compound, space group, case, functional, calculated band gap [eV], expt.
SnZrS₄, P3̄m1, 1/1 superlattice, LDA (VWN), 0.8, -
Y2NaAgS4, Pm, -, HISS+SOC, 3.7, -
Al3PAs2, P63mc, -3% uniaxial strain along [1-100], PBEsol, 1.1, -
InRuAs, P-62m, -, PBEsol+DMFT, 0.0, -
TaNbCuAl3, R3m, -2% uniaxial strain along [1-100], HSE06, 0.0, -
FrLuTe2, P63/mmc, -, r2SCANh, 2.2, -
CsAuF₆ (cesium hexafluoroaurate(V)), R3̄m, ε_biax = +0.5% in the (0001) plane, HSE06, 4.8, -
Y2Se2Te, Immm, -, DD-r2SCANH, 2.6, -
InHgPTe, R3m, lattice parameters set to HgInPSe values, QSGW, 0.8, -
MgCsRbCl₄, I4mm, -, HSE06, 6.2, -
RbBa2TaO5, Immm, +0.8% biaxial strain in the (010) plane, HSE06, 4.7, -
PbO₂ (plumbic oxide), Pnnm, -, HSE06, 0.3, "PbO2 (β, P42/mnm): optical gap 1.7 eV"